Calculated properties

* Ti4CN2 (P1, triclinic): HISS calculated band gap Eg 0.00 eV